Simulation summary

At the r²SCAN level, a complex of a carbon self-interstitial and an interstitial oxygen atom (C_i–O_i) in 4H-silicon carbide (4H polytype, charge 0, C1 symmetry, atom: the defect's C, with 2 C and 2 Si as neighbours) shows a largest eigenvalue of the on-site force-constant matrix (all other atoms held fixed) of 53.2 eV/Å², a middle eigenvalue of the on-site force-constant matrix with all other atoms held fixed of 31.1 eV/Å² and an on-site force constant along the softest direction (all other atoms fixed) of 13.5 eV/Å².

At the LAK level, La3Ta2N6 (I4/mmm) (structure optimized with r2SCAN) shows a ρ₀λ product along a (constant mean free path approximation) of 26.7 ×10⁻¹⁶ Ω m², a (ρ₀λ)_c, constant mean free path of 773 ×10⁻¹⁶ Ω m² and a ρ×λ figure of merit (constant mean free path, from the isotropic average of the conductivity tensor) of 39.4 ×10⁻¹⁶ Ω m².

According to ωB97M-V without VV10//ωB97X-D3(BJ), gaseous Rh(allyl) (name: (allyl)rhodium) (remark: not checked against measurements) has an orientationally averaged static electronic polarizability of 10.1 Å³.

According to ωB97M-V//r2SCAN+rVV10, the reaction O-H* + Ru(tmm)(CO)3 → O-Ru(CO)3(tmm·H)* (Ru(tmm)(CO)3 = tricarbonyl(trimethylenemethane)ruthenium) at a full inhibitor layer of benzotriazole (bound by benzotriazole + OH* → C6H4N3* + H2O; 2.1 per nm²) on amorphous SiO2 with 4.1 OH per 100 Å² of surface (cell footprint 1.45 nm²) (remark: not checked against measurements; one patch of a glass that a learned potential made; the slab has a lower form) has an energy of the transition state with respect to the separated reactants of 0.58 eV, a surface reaction barrier starting from the adsorbed state of 1.46 eV, a transition-state destabilization by the inhibitor (positive if raised), inhibited minus uninhibited surface at their respective best sites of 0.45 eV and an adsorbed-product state energy with respect to the isolated reactants of -0.95 eV.

At the ωB97X-D3(BJ) level, gaseous Ge(O)Me⁺ (singlet, cation of: methyloxogermanium) shows a Ge partial atomic charge (Hirshfeld) of 0.96 e, an O partial atomic charge (Hirshfeld) of -0.26 e and a Hirshfeld (stockholder) charge of the coordinated methyl group of 0.30 e.

At the r2SCAN+rVV10 level, an isolated Au adatom on H-terminated Si(100)-(2×1) (one H per dimer atom) (remark: this method missed its lab check on barriers; a lower route may have been missed; it has partly or wholly broken a bond of the surface) shows a surface migration energy by the hopping mechanism, second easiest direction of 1.099 eV.

At the PBE0-D3(BJ) on r2SCAN+rVV10 geometries level, the reaction Al-O + NH3 → Al-NH2 + H-O of one molecule with one Al-O bond in HfAl2O5 (amorphous) (for a representative 1.79 Å bond between the Al under attack (bound to 4 O) and the leaving-group O (bound to 1 Al and 2 Hf, at 120° and 128° to the bond)) (remark: the same calculation in r2SCAN+rVV10 missed its lab check on reaction energies; a learned potential made the glass; other bonds change too; the search is unsure in glasses with a metal; the attacked bond doesn't fully break) shows a reaction energy relative to the gas-phase molecule and the pristine glass (negative = exothermic) of 1.28 eV.

According to RPBE, a carbon dangling bond back-bonded to three silicon atoms near the interface of SiO2 on the polar basal faces of 4H-SiC (model #3) (0.8 Å into the 4H-SiC from interface 2, the C face, (000-1), of 4H-SiC against SiO2, total charge 0, reaction: C• + H2 → C-H + H) (remark: one path at one site in one model; the same calculation in HSE06 missed its lab check) has an energy change from the isolated neutral dangling bond and gaseous H2 to the initial state of 1.15 eV, a transition-state energy relative to the isolated neutral dangling bond and gas-phase H2 of 1.18 eV, an EFS − E(DB⁰) − E(H2, gas) of 1.12 eV and an E(separated products) − E(separated reactants) of 0.44 eV.

According to harmonic transition-state theory on optB88-vdW//rev-vdW-DF2, the reaction Ta(NH3)Cl5* → TaCl5* + NH3* on N-terminated ε-TaN(10-11) (remark: the same calculation in rev-vdW-DF2 missed its lab check on barriers; the barrier may be far too high, as the path may not begin at the reactant's lowest pose; only an estimate, as no saddle converged) has a decadic logarithm of the forward rate coefficient in s⁻¹ at 200 °C of 7.9, a decadic logarithm of the forward rate coefficient in s⁻¹ at 300 °C of 8.7, a decadic logarithm of the forward rate coefficient in s⁻¹ at 400 °C of 9.3 and a log10 of the reverse rate constant in s⁻¹ at 300 °C, per site at unit coverages of 0.0.

At the rev-vdW-DF2 level, a single adatom of Mn on a one-layer-thick MoS2 sheet (remark: the same calculation in r2SCAN+rVV10 missed its lab check on metal adatoms; functionals disagree on its spin) shows an Ead, free-atom reference (negative for exothermic adsorption) of -1.152 eV.

According to rev-vdW-DF2, a 4-atom Bi cluster on the bare α-Al2O3(0001) surface (no reaction with the surface) (remark: the same calculation in r2SCAN+rVV10 missed its lab check; the flat form isn't level) has an energy of the heaped or upright form less the flat-lying form of -0.49 eV.

According to HSE, a vacant hafnium site (Va_Hf) in hafnon (hafnium silicate) (spin magnetic moments of 0 and 1 μB in charge states -2 and -3, respectively) (remark: a lower electronic state was found; one charge is never the lowest (negative U); one vibration describes it poorly; such values missed their lab check) has a HR factor, q = -2, starting at the q = -3 geometry of 27, an accepting-mode phonon energy ħΩ for charge state -2, along the -2/-3 configuration coordinate of 96 meV, a HR factor, q = -3, starting at the q = -2 geometry of 140 and an accepting-mode phonon energy ħΩ for charge state -3, along the -2/-3 configuration coordinate of 32 meV.

According to LAK on r2SCAN geometries, an O atom (bonded to 3 Ga; 3.14 Å from the defect) at an O vacancy holding one H (charge -1; as H on metal; the missing O was bonded to 2 Ga and 1 Zn; nearest metals Ga at 1.2 Å, Ga at 1.8 Å, Zn at 2.5 Å, Ga at 3.3 Å and Ga at 3.3 Å) in amorphous Ga-Zn-O with Ga:Zn = 5:1 (remark: such values missed their lab check; a learned potential made the glass; metals trap two of the electrons, and in HSE06 such forms are almost never as stable as charge +1) has a nuclear quadrupole coupling constant C_Q of ¹⁷O of 6.36 MHz.

According to PBEsol on rescaled r2SCAN geometries, an interstitial oxygen atom (O_i) in tungsten (Pm-3n) (in equilibrium with O2 at 1 bar, compound phases excluded) (remark: the same calculation in r2SCAN missed its lab check on heats of solution) has a base-10 logarithm of the solid solubility of oxygen at 800 °C in atoms per matrix atom of -2.3.

At the r2SCAN+rVV10 level, polar orthorhombic (Pca21) ZrO2 with Sr on 3.12% of the cation sites and W on 3.12% of the cation sites (stress-free, one quasi-random Zr30SrWO64 cell) shows an average low-frequency dielectric constant at constant strain of 26.4, a static dielectric constant along the long a axis at fixed strain of 22.2, a strain-clamped static dielectric constant εbb of 28.3 and a static dielectric constant along the polar c axis at fixed strain of 28.6.

At the r2SCAN-D4/SMD//B3LYP-D4 with no outer waters level, the aqueous conversion of [In(NH3)3(H2O)3]³⁺ (octahedral, singlet) to [In(NH3)3(H2O)2]³⁺ (trigonal bipyramidal, singlet) (balanced by liquid water) (remark: not checked against measurements) shows a standard Gibbs energy difference (products − reactants) at 25 °C of 24.8 kJ mol⁻¹.

At the PBE0-D3(BJ)/SMD//B3LYP-D4 level, the process SiF2(GeH3)2 + H2O2 → SiF2(GeH3)(OGeH3) + H2O in the aqueous phase (1 M undissociated species in pure water, implicit solvent only) (remark: checked against only a few measurements) shows a Gibbs free energy change for the reaction at 25 °C of -454.5 kJ mol⁻¹.

At the r²SCAN level, an O atom (bonded to 2 In and 2 Zn; 3.78 Å from the defect) at interstitial H (charge -1; as H on metal; nearest metals In at 1.8 Å, Zn at 2.0 Å, Zn at 2.5 Å, Ga at 3.2 Å and Zn at 3.2 Å) in amorphous InGaZnO4 quenched at 270 K/ps (remark: not checked against measurements; a learned potential made the glass; usually not the lowest form at this charge; includes a lasting rearrangement of the glass; without the cell's charged background, about 0.2 eV higher per unit of positive charge; with the core hole its sign may differ) shows an initial-state O 1s core-level binding energy shift relative to the O average in the defect-free film of -0.54 eV and an initial-state O 1s core-level binding energy shift relative to the same atom in the defect-free structure of 0.04 eV.

At the r²SCAN level, an added oxygen atom in amorphous Ta50N32O18 (arithmetic mean over the sampled cells, lowest-energy position) (remark: a learned potential made the glass) shows a distance from O to the nearest host atom of 2.00 Å and a coordination number of O of 4.

According to DD-PBE0 on HSE06 geometries, a vacant silicon site (Va_Si) in disilicon dinitride oxide (Cmc2_1) (charge -3, spin 1/2, about C1 symmetry, nucleus: N with 3 Si at 1.69 to 1.75 Å, 2.79 Å from the atom with the most spin) has an isotropic hyperfine parameter A_iso of ¹⁴N of 3.04 MHz, a ¹⁴N anisotropic hyperfine constant b (A∥ = a + 2b) of 1.61 MHz, an e²Qq/h (¹⁴N) of -2.19 MHz and an atomic spin population (Voronoi partitioning) of 0.025 electrons.

At the LAK on r2SCAN geometries level, a Zn atom (bonded to 4 O; to 5 O without the defect; 2.47 Å from the defect) at an O vacancy (charge 0; the missing O was bonded to 1 In, 2 Ga and 1 Zn; nearest metals Ga at 1.6 Å, In at 1.7 Å, Ga at 2.1 Å, Zn at 2.5 Å and Zn at 3.6 Å) in a-In–Ga–Zn–O with cation ratio In:Ga:Zn = 1:2:1 (remark: such values missed their lab check; a learned potential made the glass) shows an electric quadrupole interaction constant C_Q(⁶⁷Zn) of 25.6 MHz.

At the rev-vdW-DF2//r2SCAN+rVV10 level, the reaction Zn* + 2 F* + 2 C2H6(g) → Zn vacancy + Zn(C2H5)2(g) + 2 HF(g) at a top Zn atom (originally bonded to 5 F) on ZnF2(110) slab (simulation cell with a 1.65 nm² cross-section parallel to the surface) (remark: r2SCAN+rVV10 missed its lab check on which materials etch) shows an overall reaction energy per atom removed of 4.99 eV.

According to B2GP-PLYP-D3(BJ)//ωB97X-D3(BJ), the gas-phase ion-pair process e⁻ + Y(OH)3 → Y(OH)2⁺ + OH⁻ + e⁻ (remark: not checked against measurements) has a thermochemical threshold at 0 K of 9.22 eV.

According to r2SCAN+rVV10, strontium-doped ZrO2 in the polar Pca2_1 phase, Sr on 3.12% of cation sites with compensating V_O on 1.56% of O sites (film constrained in plane to the (001) net of the polar phase, biaxially strained by -2%, own lowest-energy orientation, alloy modeled by one Zr31SrO63 SQS) (remark: not checked against measurements) has a min(apc, bpc, cpc) of 4.965 Å, an intermediate axis length of the pseudocubic unit cell of 5.176 Å and a largest of the three pseudocubic cell lengths of 5.302 Å.

At the TASK on r2SCAN geometries level, bulk SiGe (F-43m) in which 3.12% of the silicon sites are occupied by indium (impurity density 7.3×10²⁰ cm⁻³) (periodically doped ordered alloy, neutral impurities, r2SCAN cell parameters from before doping, excluding SOC) (remark: the same calculation in HSE06 missed its lab check) shows a m_opt (pristine host, rigid-band model, equal hole density) of 0.293 mₑ and an unscreened free-carrier plasma energy from rigid emptying of the undoped host's valence bands to the same hole concentration of 1.86 eV.

At the ωB97M-V//ωB97X-D3(BJ) level, the gas-phase dissociation CoCp(NH3) → Co(NH3) + Cp (remark: not checked against measurements; a ground state's spin is unsure) shows a D_0 of 3.49 eV.

According to HSE06 on r2SCAN geometries, bulk InP (F-43m) in which Si substitutes for 6.25% of the P (N_Si = 1.2×10²¹ cm⁻³) (regular array of uncharged dopant atoms, r2SCAN+rVV10-optimized cell of the undoped host, spin-orbit effects omitted) (remark: not checked against measurements) has a VBM position above EF in the charged, jellium-compensated undoped cell with the same hole count of 0.289 eV.

According to r²SCAN, an In atom (bonded to 5 O; 3.92 Å from the defect) at an O vacancy holding one H (charge +1; as H on metal; the missing O was bonded to 3 In and 1 Ga; nearest metals Ga at 1.7 Å, In at 2.2 Å, In at 2.5 Å, Ga at 3.3 Å and In at 3.4 Å) in amorphous In-Ga-O with In:Ga = 3:1 (remark: not checked against measurements; a learned potential made the glass; without the cell's charged background, about 0.2 eV higher per unit of positive charge; with the core hole its sign may differ) has an initial-state In 1s core-level binding energy shift relative to the In average in the defect-free film of 0.33 eV and an initial-state In 1s core-level binding energy shift relative to the same atom in the defect-free structure of 0.16 eV.

At the LAK on r2SCAN geometries level, an O atom (bonded to 1 In, 1 Ga and 1 Zn at 1.84 to 2.12 Å) (the higher in coupling of 2 such) in a-In–Ga–Zn–O with cation ratio In:Ga:Zn = 2:1:1 (melt-quench model no. 5, without defects) (remark: such values missed their lab check; a learned potential made the glass) shows a nuclear quadrupole coupling constant C_Q of ¹⁷O of 5.30 MHz.

According to r²SCAN, aluminum in place of an niobium atom in amorphous NbN (averaged over sites) (remark: not checked against measurements; a learned potential made the glass; sites were chosen for an easy hop of the host's atom) has a defect-pair binding energy with a neighbouring V_Nb (positive: attractive, negative: repulsive) of 0.13 eV, a barrier to jump into a neighbouring Nb vacancy of 0.68 eV and a vacancy-mechanism activation energy referenced to Nb self-diffusion, ΔEm − Eb with Eb positive for attraction of -1.05 eV.

At the r²SCAN level, Ca/Ge co-substituted wurtzite GaN with cation-site fractions of 8.33% Ca and 8.33% Ge (zero external stress, random alloy modelled by one Ga40Ca4Ge4N48 SQS) (remark: the same calculation in r2SCAN+rVV10 missed its lab check) shows a high-frequency dielectric constant perpendicular to the c axis of 5.52 and a high-frequency dielectric constant parallel to the c axis of 5.66.

At the PW6B95-D3(BJ)//ωB97X-D3(BJ) level, the gas-phase ligand exchange Ir(acac)(CO)2 + SiH3N(CH3)2 → Ir(N(CH3)2)(CO)2 + SiH3OC(CH3)(CHC(CH3)(O)) (acac: acetylacetonate) (remark: not checked against measurements; a far lower saddle may exist) shows a H(TS) − ΣH(isolated starting reactants) at 298 K for step 2 of 2 on the singlet path of 74.4 kJ mol⁻¹.